{"formula": "BaSrZnP2", "sg": "Cmc21", "xc": "r²SCAN+rVV10", "shear modulus [GPa]": 29, "Young's modulus (Y) [GPa]": 72}